Calculated properties

compound; case; theory; remark; result
isolated neutral Mg–Cr atom pair; lowest electronic state found, interaction energy divided by the bare nuclear Coulomb repulsion; scalar-relativistic r²SCAN; not checked against measurements; "screening function χ at an internuclear separation of 1 Å 0.0155; screening function χ at an internuclear separation of 1.1 Å 0.0112; screening function χ at an internuclear separation of 1.2 Å 0.00808; screening function χ at an internuclear separation of 1.3 Å 0.00600; screening function χ at an internuclear separation of 1.4 Å 0.00451; screening function χ at an internuclear separation of 1.5 Å 0.00346"
clean Mo(110); "reaction Ru(EtCp)2 → C14H17Ru* + H* (by C-H scission; Ru(EtCp)2 = bis(ethylcyclopentadienyl)ruthenium) at a full inhibitor layer of pyridine (bound by pyridine → C5H4N* + ½ H2; 4.6 per nm²), less one molecule per cell,, slab cell with a surface area of 1.54 nm²"; rev-vdW-DF2//r²SCAN+rVV10; "not checked against measurements; the inhibitors move aside, over an unknown barrier"; "ΔETS (vs. separated reactants) 0.33 eV; reaction barrier from the adsorbed state 1.13 eV; shift of the transition-state energy by the inhibitor, inhibited less uninhibited surface, each at its best site 3.03 eV; reaction energy with the products still adsorbed, referenced to the separated reactants -0.61 eV"
a-InGaZnO (In:Ga:Zn = 1:3:6); "O atom (bonded to 1 Ga and 3 Zn; 3.30 Å from the defect) at an O vacancy holding two H (charge 0; as two H on metals; the missing O was bonded to 1 In, 1 Ga and 1 Zn; nearest metals Ga at 2.2 Å, Zn at 2.2 Å, In at 2.3 Å, Zn at 3.3 Å and Zn at 3.5 Å)"; LAK on r²SCAN geometries; "such values missed their lab check; a learned potential made the glass"; ¹⁷O quadrupole coupling constant (C_Q) -0.77 MHz
clean W(110); "reaction MoCl5 → MoCl4* + Cl* at a full inhibitor layer of dichlorodimethylsilane (bound by SiMe2Cl2 → SiC2H6* + 2 Cl*; 2.0 per nm²), less one molecule per cell,, in-plane cell area 1.48 nm², pressure of the gas 10 Pa"; transition-state theory on r²SCAN+rVV10; "not checked against measurements; from a constrained structure, not a true saddle; the inhibitors move aside, over an unknown barrier; with estimated vibrations"; "log10 of the first-order pre-exponential factor for reaction of the adsorbed species in s⁻¹ at 400 °C 13.2; decadic logarithm of the rate coefficient in s⁻¹ for reaction out of the adsorbed state at 400 °C 10.7"
dried amorphous SiO2, with strained, exposed Si and 1.4 free OH per nm²; Hf atom (bonded to 4 N, and to O of the surface) of intact adsorbed Hf(NEtMe)4, coverage 0.69 per nm²; r²SCAN+rVV10; "one small patch, and a learned potential made the glass; the surface is metastable, as it has a lower form; at best metastable, as a reacted form is lower"; "minimum bond distance r_min(Hf–N) 2.04 Å; distance from Hf to its farthest bonded N neighbor 2.34 Å; d(Hf–O_surf) 2.28 Å; height above the topmost non-hydrogen atom of the adsorbate-free surface 1.4 Å"
solid Zn(C8H11N2)(tBu) (C8H11N2 has SMILES CC(C)N=Cc1ccc[n-]1); molecular crystal, space group P21/c, Z = 4 in the primitive cell; r²SCAN+rVV10//rev-vdW-DF2; the same calculation in rev-vdW-DF2 missed its lab check on differences between like compounds; "static sublimation energy without vibrational contributions 121.1 kJ mol⁻¹; sublimation enthalpy at 298 K from the static energy with a −2RT correction 116.1 kJ mol⁻¹"
electron-attachment-induced fragmentation of vapor-phase ZnCl2 into ZnCl⁻ and neutral Cl; -; PBE0-D3(BJ)//ωB97X-D3(BJ); not checked against measurements; thermochemical reaction threshold ΔE(0 K) 2.26 eV
amorphous HfO2 with 6.7 OH per nm²; "reaction O-[C3H7Cl2Si]* + HfCp(NMe2)3 → O-Hf(C5H5)(NMe2)2* + [C3H7Cl2Si]NMe2 (HfCp(NMe2)3 = (cyclopentadienyl)tris(dimethylamido)hafnium) at a full inhibitor layer of trichloro(propyl)silane (bound by Si(nPr)Cl3 + H* → SiC3H7Cl2* + HCl; 2.5 per nm²), 1.19 nm² cell, gas at 10 Pa"; transition-state theory on rev-vdW-DF2//r²SCAN+rVV10; "not checked against measurements; from a constrained structure, not a true saddle; one patch of a glass that a learned potential made; with estimated vibrations"; decadic logarithm of the rate coefficient in s⁻¹ for reaction out of the adsorbed state at 250 °C -27.2
O(2×2)/Ru(0001) surface with hcp-site O at 1/4 ML coverage; "Cl atom (in Cl3Hf; bonded to Hf, and to Ru of the surface; one of 2 alike) of the adsorbed product of the step HfCl4 → HfCl3* + Cl*, adsorbed at a surface density of 0.99 × 10¹⁴ per cm²"; RPBE ΔSCF on r²SCAN+rVV10 geometries; "its lab check passed, but had no case like this; the product may have lower forms"; Cl 2p3/2 core-level binding energy relative to EF (calibrated against one experimental peak) 198.55 eV
SiClCH3 on the Si-terminated (10-12) surface of NbSi2; -; optB88-vdW//rev-vdW-DF2; the same calculation in rev-vdW-DF2 missed its lab check; E_f (vs. CH4(g), SiH4(g), HCl(g), H2(g)) -1.21 eV
corundum (aluminum(III) oxide); Mo_Al defect, +3 charge state, 1 × 10²⁰ defects per cm³, excluding phonon scattering by free carriers; HSE06 (partly with r²SCAN force constants) + T-matrix and Boltzmann transport; "the same calculation in r2SCAN missed its lab check on dopants that give free carriers; the defect's scattering is probably a little low"; "mean inverse phonon lifetime at 2 THz from defect-induced force-constant changes alone 1.6 ns⁻¹; mean inverse phonon lifetime at 3 THz from defect-induced force-constant changes alone 9.9 ns⁻¹; mean inverse phonon lifetime at 4 THz from defect-induced force-constant changes alone 44 ns⁻¹; mean inverse phonon lifetime at 6 THz from defect-induced force-constant changes alone 230 ns⁻¹; mean inverse phonon lifetime at 8 THz from defect-induced force-constant changes alone 210 ns⁻¹; mean inverse phonon lifetime at 12 THz from defect-induced force-constant changes alone 190 ns⁻¹"
SiHCH3* → CH3* + SiH* reaction on silicon-terminated PtSi(011) (axes b < a < c); -; r²SCAN+rVV10//rev-vdW-DF2; not checked against measurements; energy of reaction with all species adsorbed separately -0.50 eV
reactant complex of the gas-phase ligand exchange RhCl(CO)2 + Al(N(CH3)2)3 → Rh(N(CH3)2)(CO)2 + Al(N(CH3)2)2Cl; 2S+1 = 1; ωB97X-D3(BJ); -; "Rh–Cl distance (bond broken in the reaction) 2.32 Å; MBO of the Rh–Cl bond that breaks in the reaction 0.81; Al–N distance (bond broken in the reaction) 1.88 Å; MBO of the Al–N bond that breaks in the reaction 0.76; Rh–N distance (bond formed in the reaction) 2.14 Å; Mayer bond order of the Rh–N bond formed in the reaction 0.34"
CO neutral loss (RhCl(CO)⁻ → RhCl⁻, gas phase); -; ωB97M-V//ωB97X-D3(BJ); "not checked against measurements; spin-contaminated"; 0 K dissociation energy 2.90 eV
an antiparallel bilayer of PtSe2 on HfSe2 in AbC BaC stacking; sites lettered from the bottom, anions in capitals, strained to a common lattice; optB86b-vdW; "not checked against measurements; sensitive to the choice of valence shells"; "relative energy ΔE (reference: AbC AcB stacking) 16.27 meV per unit cell; vertical separation between the closest atomic planes of neighboring layers 3.066 Å"
amorphous InGaZnO4 (cooled at 270 K/ps); "In atom (bonded to 6 O; 3.46 Å from the defect) at an O vacancy holding one H (charge -1; as H on metal; the missing O was bonded to 2 In and 1 Ga; nearest metals In at 1.8 Å, Ga at 2.1 Å, In at 2.4 Å, In at 3.5 Å and Ga at 3.5 Å)"; LAK on r²SCAN geometries; "such values missed their lab check, which had only other elements; a learned potential made the glass; it may ionize in a larger cell; metals trap two of the electrons, and in HSE06 such forms are almost never as stable as charge +1; the sign means little, as η is near 1"; C_Q (e²qQ/h) of ¹¹⁵In -196 MHz